First-principles data

We ran HSE06 hybrid DFT on P on the Bi site in Y$_{4}$GeBiSe$_{2}$ in No. 10 (1 in 4) and found that its density of states within about 0.4 eV of the Fermi level is 0.227 states/eV per atom. When ScNi2Zn in P4/mmm is calculated with DFT (PBEsol), the density of states within about 0.2 eV of the Fermi level is 0.423 states/eV per atom. We ran r2SCAN meta-GGA on a neutral P monovacancy (7-fold site) in Cu$_{2}$Mg$_{2}$Ca$_{3}$P$_{4}$ in No. 164 (33-atom cell) and found that its mean outward shift of the defect site's first shell of neighbours is -0.004 Å and its largest shift of a host atom is 0.199 Å. We ran HSE12s on ordered Sc$_{0.75}$In$_{0.25}$N in No. 59 and found that its calculated widest gap near the Fermi level is 1.772 eV and its calculated gap between filled and empty levels is 1.772 eV. When Sb on the Sn site in SnPd$_{2}$Sc$_{2}$ in No. 127 (1 in 6) is calculated with r2SCAN meta-GGA, the lattice constant a is 7.473 Å, the lattice constant c is 3.400 Å, the mean distance from the doped site to its 14 nearest neighbours is 3.197 Å and the change in volume per atom is 0.047 %. We ran HSE06 hybrid DFT on Mn$_{2}$LaGeSi in No. 107 (remark: doubtful: it includes the strain energy of another functional's geometry) and found that its energy of formation is -0.34 eV per atom. We ran HSE06 hybrid DFT on Se substituting for S in RbTlS in P3m1 (1 in 9) and found that its substitution energy is -0.11 eV. When a (11-20)-oriented Al$_{2}$ZnBa surface in No. 166 (8.6 Å film) is calculated with HSE06 hybrid DFT (remark: doubtful: it includes the strain energy of another functional's geometry), the surface energy is 0.62 J/m². We ran r2SCAN meta-GGA on a neutral Pd monovacancy (next to 8 Pd and 4 Ta) in BiPd$_{6}$Ta in No. 123 (32-atom cell) and found that its density of states within about 0.4 eV of the Fermi level is 0.523 states/eV per atom. When C on the O site (5-fold site) in Ti$_{4}$O$_{5}$ in No. 87 (5% C) is calculated with SG4, the density of states within about 0.4 eV of the Fermi level is 0.416 states/eV per atom. When a (010)-oriented Al$_{3}$Cu$_{7}$Ag$_{2}$ surface in No. 44 (11.1 Å film) is calculated with HISS (remark: doubtful), the density of states within about 0.2 eV of the Fermi level is 0.219 states/eV per atom. We ran DFT (PBEsol) on a (001)-oriented Sn$_{2}$AuLi$_{2}$ surface in No. 141 (4.9 Å film) and found that its surface energy is 0.89 J/m². When a neutral Al monovacancy in AlSCl in No. 11 (48-atom cell) is calculated with HSE06+D3, the calculated gap between filled and empty levels is 2.111 eV, the net spin moment of the cell is 1 μB and the largest spin moment on one atom is 0.333 μB. We ran r2SCAN+SOC on NiAs-type CoSb and found that its density of states within about 0.4 eV of the Fermi level is 0.675 states/eV per atom. We ran PET-OMat-S (machine-learned potential) on a neutral Ga monovacancy (site 2 of 4) in Al$_{4}$Ga$_{4}$N$_{7}$P in No. 8 (32-atom cell, from the pure elements) and found that its defect formation energy is 5.43 eV. We ran r2SCAN meta-GGA on a (10-10)-oriented In$_{2}$AuNi surface in No. 164 (7.2 Å film) and found that its mean distance to the nearest neighbour is 2.579 Å, its distance between the film's outermost nuclei is 5.638 Å and its shortest distance between two atoms is 2.570 Å.